Calculated properties

PET-MAD-S 1.6 (machine-learned potential) gives trigonal Be$_{4}$CdZn$_{3}$S$_{8}$ (P3m1, no. 156) a stiffness matrix element C44 of 33.36 GPa, a ν$_{VRH}$ of 0.285, a longitudinal wave speed c$_{L}$ in a polycrystal of 6.139 km/s, a polycrystalline transverse sound velocity of 3.367 km/s and a Debye temperature Θ$_{D}$ from the average sound velocity of 429.6 K.